We ran r²SCAN on HSE06 geometries on the hydrogen-zirconium pair (H_i–Zr_Al) in α-Al2O3 (#167) (charge +1, spin 1/2, about C1 symmetry, nucleus: O with 3 Al at 1.85 to 1.98 Å, 1 Zr at 2.01 Å and 1 H at 2.07 Å, 2.07 Å from the atom with the most spin, mean of 2 alike) (remark: this charge is never the stable one) and found that its nuclear quadrupole coupling constant of ¹⁷O is 2.40 MHz and its integrated spin magnetization in the atom's Voronoi volume is 0.037 electrons.

We ran harmonic transition-state theory on RPBE//rev-vdW-DF2 on BH3(ads) → BH2(ads) + H(ads) on acetylacetonate-covered Rh(211) (1.7 ligands/nm²) (1.78 nm² cell, acac: acetylacetonate) (remark: an adsorbed state may be short-lived) and found that its log10 of the reverse rate constant in s⁻¹ at 300 °C, per site at unit coverages is 8.0.